Relaxed structures from a DFT study of C on O's site next to F on O's site in Al2O3 (R-3c)

They can include metastable forms, forms that only their symmetry keeps from distorting, and reference structures, such as a clean host or a free molecule. Many lattices were held, and may come from another functional. Learned potentials proposed many of the starting structures, and made any amorphous part.

A supercell with the defect (32 Al, 1 C, 1 F and 46 O atoms, charge -3), relaxed in r2SCAN:
80
Lattice="4.7596 8.2438 0 9.5191 0 0 4.7596 -2.7479 -8.6642" pbc="T T T"
Al 9.61 -0.046 -8.441
Al 16.646 4.115 -8.446
Al 11.875 4.17 -8.44
F 15.935 1.167 -8.214
O 5.681 -1.396 -7.648
O 10.507 -1.399 -7.576
O 8.081 -0.228 -7.573
O 10.272 1.489 -7.596
O 8.127 2.785 -7.568
O 12.659 2.832 -7.572
O 10.237 4.04 -7.595
O 15.013 4.024 -7.597
O 12.632 5.597 -7.576
O 17.411 5.594 -7.585
O 12.679 -0.118 -7.462
Al 14.553 0.328 -7.236
Al 7.386 1.295 -6.725
Al 11.9 1.409 -6.712
Al 9.53 5.52 -6.746
Al 14.287 5.484 -6.746
Al 9.555 2.807 -6.26
Al 7.167 -1.382 -6.238
Al 11.884 -1.373 -6.239
Al 14.311 2.71 -6.235
C 6.273 0.182 -5.61
O 3.992 -1.519 -5.388
O 8.838 -1.523 -5.408
O 11.141 0.102 -5.405
O 8.695 1.422 -5.428
O 11.148 2.654 -5.4
O 6.432 2.768 -5.398
O 13.56 4.23 -5.421
O 8.806 4.253 -5.412
O 10.98 5.456 -5.424
O 15.748 5.498 -5.403
O 13.247 1.405 -5.315
Al 9.499 0.005 -4.569
Al 11.907 4.114 -4.565
Al 4.747 0.008 -4.513
Al 7.17 4.141 -4.549
Al 7.05 1.366 -4.172
Al 9.533 5.486 -4.086
Al 14.287 5.487 -4.099
Al 11.863 1.382 -4.05
O 8.041 -0.036 -3.308
O 10.218 1.224 -3.282
O 7.858 2.853 -3.26
O 12.672 2.889 -3.301
O 10.445 4.125 -3.26
O 7.858 5.403 -3.272
O 12.631 5.39 -3.259
O 3.284 -0.003 -3.218
O 5.469 1.28 -3.173
O 5.677 4.134 -3.22
O 10.216 6.971 -3.208
O 15.01 6.964 -3.243
Al 4.748 2.755 -2.394
Al 7.141 6.861 -2.388
Al 11.889 6.873 -2.414
Al 9.51 2.72 -2.251
Al 9.512 -0.008 -1.956
Al 4.775 -0.011 -1.879
Al 7.16 4.113 -1.935
Al 11.876 4.112 -1.927
O 11.109 2.598 -1.364
O 8.75 1.402 -1.2
O 8.775 4.07 -1.17
O 1.65 -0.13 -1.091
O 6.436 -0.102 -1.072
O 4.061 1.471 -1.078
O 4.044 4.005 -1.092
O 6.393 5.607 -1.11
O 11.159 5.64 -1.11
O 13.364 6.849 -1.102
O 8.588 6.864 -1.06
O 6.261 2.754 -1.044
Al 2.348 1.423 -0.264
Al 7.284 1.401 -0.225
Al 4.768 5.488 -0.245
Al 9.431 5.392 -0.138

A supercell with the defect (32 Al, 1 C, 1 F and 46 O atoms, charge -3), relaxed in HSE06:
80
Lattice="4.7596 8.2438 0 9.5191 0 0 4.7596 -2.7479 -8.6642" pbc="T T T"
Al 9.611 -0.046 -8.441
Al 16.645 4.114 -8.446
Al 11.874 4.172 -8.439
F 15.933 1.171 -8.212
O 5.681 -1.394 -7.645
O 10.508 -1.401 -7.577
O 8.081 -0.227 -7.576
O 10.272 1.49 -7.597
O 8.128 2.786 -7.568
O 12.659 2.832 -7.577
O 10.236 4.04 -7.595
O 15.013 4.024 -7.599
O 12.631 5.598 -7.573
O 17.411 5.594 -7.586
O 12.678 -0.118 -7.461
Al 14.551 0.327 -7.227
Al 7.39 1.293 -6.726
Al 11.9 1.41 -6.714
Al 9.529 5.521 -6.746
Al 14.287 5.484 -6.747
Al 9.557 2.808 -6.259
Al 7.167 -1.385 -6.234
Al 11.883 -1.371 -6.238
Al 14.314 2.71 -6.231
C 6.276 0.183 -5.607
O 3.993 -1.519 -5.391
O 8.84 -1.524 -5.407
O 11.141 0.102 -5.405
O 8.697 1.423 -5.428
O 11.15 2.654 -5.402
O 6.433 2.767 -5.397
O 13.561 4.229 -5.421
O 8.807 4.253 -5.412
O 10.98 5.454 -5.422
O 15.748 5.497 -5.404
O 13.246 1.402 -5.315
Al 9.499 0.006 -4.571
Al 7.17 4.14 -4.55
Al 11.907 4.112 -4.565
Al 4.747 0.006 -4.512
Al 7.049 1.367 -4.169
Al 9.534 5.484 -4.085
Al 14.288 5.488 -4.098
Al 11.863 1.381 -4.049
O 8.041 -0.037 -3.308
O 10.219 1.223 -3.283
O 7.857 2.853 -3.26
O 12.671 2.888 -3.301
O 10.446 4.125 -3.26
O 7.858 5.403 -3.273
O 12.631 5.389 -3.259
O 3.285 -0.005 -3.219
O 5.468 1.28 -3.171
O 5.676 4.134 -3.22
O 10.216 6.971 -3.209
O 15.01 6.964 -3.243
Al 4.747 2.755 -2.395
Al 7.141 6.861 -2.39
Al 11.889 6.873 -2.416
Al 9.509 2.721 -2.25
Al 9.512 -0.009 -1.955
Al 4.775 -0.011 -1.877
Al 7.159 4.113 -1.935
Al 11.875 4.113 -1.924
O 11.108 2.598 -1.365
O 8.749 1.402 -1.201
O 8.774 4.07 -1.17
O 1.65 -0.129 -1.089
O 6.437 -0.103 -1.073
O 4.061 1.471 -1.079
O 4.045 4.005 -1.093
O 6.392 5.607 -1.111
O 11.159 5.641 -1.111
O 13.364 6.849 -1.101
O 8.587 6.864 -1.062
O 6.261 2.753 -1.043
Al 2.347 1.427 -0.263
Al 7.285 1.399 -0.226
Al 4.768 5.488 -0.247
Al 9.427 5.393 -0.141

A supercell with the defect (32 Al, 1 C, 1 F and 46 O atoms, charge -3), relaxed in PBEsol:
80
Lattice="4.7596 8.2438 0 9.5191 0 0 4.7596 -2.7479 -8.6642" pbc="T T T"
Al 9.604 -0.041 -8.436
Al 16.649 4.12 -8.446
Al 11.88 4.167 -8.438
F 15.925 1.186 -8.24
O 5.676 -1.397 -7.654
O 10.504 -1.399 -7.578
O 8.068 -0.219 -7.57
O 10.269 1.493 -7.592
O 8.126 2.791 -7.569
O 12.671 2.83 -7.565
O 10.238 4.039 -7.596
O 15.013 4.019 -7.601
O 12.63 5.602 -7.576
O 17.408 5.595 -7.581
O 12.672 -0.121 -7.468
Al 14.54 0.32 -7.229
Al 7.365 1.315 -6.722
Al 11.9 1.405 -6.71
Al 9.531 5.521 -6.746
Al 14.286 5.482 -6.749
Al 9.557 2.806 -6.258
Al 7.167 -1.378 -6.234
Al 11.882 -1.375 -6.237
Al 14.31 2.705 -6.235
C 6.271 0.182 -5.606
O 3.993 -1.518 -5.388
O 8.841 -1.525 -5.409
O 11.143 0.103 -5.405
O 8.691 1.425 -5.423
O 11.152 2.651 -5.398
O 6.442 2.762 -5.41
O 13.564 4.23 -5.423
O 8.809 4.255 -5.412
O 10.981 5.456 -5.423
O 15.747 5.494 -5.404
O 13.248 1.402 -5.312
Al 9.498 0.004 -4.574
Al 7.172 4.14 -4.55
Al 11.91 4.114 -4.566
Al 4.745 0.008 -4.51
Al 7.054 1.362 -4.167
Al 9.537 5.485 -4.083
Al 14.29 5.486 -4.097
Al 11.861 1.385 -4.04
O 8.042 -0.036 -3.308
O 10.212 1.224 -3.283
O 7.86 2.851 -3.26
O 12.678 2.892 -3.302
O 10.446 4.121 -3.259
O 7.86 5.402 -3.271
O 12.632 5.389 -3.259
O 3.286 -0.002 -3.214
O 5.471 1.278 -3.169
O 5.682 4.133 -3.222
O 10.214 6.973 -3.208
O 15.011 6.965 -3.244
Al 4.752 2.755 -2.392
Al 7.143 6.861 -2.389
Al 11.89 6.875 -2.419
Al 9.51 2.719 -2.256
Al 9.514 -0.007 -1.952
Al 4.775 -0.011 -1.873
Al 7.163 4.113 -1.931
Al 11.877 4.113 -1.92
O 11.112 2.588 -1.372
O 8.753 1.406 -1.195
O 8.781 4.063 -1.165
O 1.653 -0.131 -1.09
O 6.44 -0.098 -1.071
O 4.061 1.474 -1.074
O 4.046 4.006 -1.09
O 6.397 5.606 -1.107
O 11.158 5.65 -1.119
O 8.591 6.859 -1.058
O 13.364 6.851 -1.102
O 6.258 2.756 -1.044
Al 2.348 1.424 -0.26
Al 7.281 1.404 -0.226
Al 4.769 5.491 -0.246
Al 9.446 5.388 -0.143

A supercell with the defect (32 Al, 1 C, 1 F and 46 O atoms, charge -3), relaxed in RPBE:
80
Lattice="4.7596 8.2438 0 9.5191 0 0 4.7596 -2.7479 -8.6642" pbc="T T T"
Al 9.604 -0.041 -8.436
Al 16.649 4.121 -8.448
Al 11.881 4.168 -8.439
F 15.913 1.189 -8.243
O 5.668 -1.392 -7.658
O 10.5 -1.4 -7.578
O 8.068 -0.212 -7.569
O 10.271 1.489 -7.593
O 8.12 2.793 -7.569
O 12.667 2.83 -7.565
O 10.24 4.043 -7.596
O 15.017 4.022 -7.602
O 12.631 5.6 -7.576
O 17.41 5.593 -7.582
O 12.675 -0.114 -7.476
Al 14.535 0.326 -7.22
Al 7.358 1.319 -6.718
Al 11.9 1.406 -6.712
Al 9.532 5.524 -6.748
Al 14.286 5.48 -6.75
Al 9.556 2.806 -6.259
Al 7.166 -1.372 -6.232
Al 11.882 -1.375 -6.239
Al 14.311 2.7 -6.237
C 6.271 0.181 -5.604
O 3.991 -1.512 -5.389
O 8.838 -1.521 -5.408
O 11.141 0.1 -5.407
O 8.692 1.425 -5.423
O 11.149 2.654 -5.398
O 6.442 2.763 -5.413
O 13.563 4.225 -5.424
O 8.807 4.253 -5.412
O 10.985 5.459 -5.423
O 15.752 5.494 -5.404
O 13.252 1.401 -5.312
Al 9.498 0.004 -4.575
Al 11.911 4.114 -4.567
Al 4.749 0.008 -4.509
Al 7.173 4.138 -4.549
Al 7.054 1.359 -4.168
Al 9.538 5.485 -4.084
Al 14.291 5.485 -4.098
Al 11.862 1.384 -4.04
O 8.037 -0.036 -3.31
O 10.214 1.227 -3.285
O 7.863 2.846 -3.258
O 12.681 2.889 -3.304
O 10.441 4.12 -3.258
O 7.866 5.404 -3.268
O 12.634 5.392 -3.261
O 3.283 -0.002 -3.214
O 5.475 1.282 -3.17
O 5.68 4.132 -3.223
O 10.218 6.97 -3.211
O 15.014 6.961 -3.244
Al 4.753 2.756 -2.392
Al 7.144 6.86 -2.388
Al 11.89 6.875 -2.421
Al 9.511 2.718 -2.253
Al 9.515 -0.008 -1.953
Al 4.775 -0.012 -1.872
Al 7.168 4.112 -1.928
Al 11.875 4.113 -1.921
O 11.115 2.585 -1.374
O 8.756 1.403 -1.19
O 8.782 4.057 -1.152
O 1.652 -0.129 -1.089
O 6.439 -0.092 -1.072
O 4.06 1.47 -1.073
O 4.043 4.01 -1.091
O 6.396 5.601 -1.107
O 11.155 5.65 -1.123
O 8.597 6.857 -1.057
O 13.369 6.851 -1.103
O 6.262 2.756 -1.043
Al 2.347 1.425 -0.258
Al 7.283 1.405 -0.227
Al 4.769 5.491 -0.246
Al 9.45 5.382 -0.133
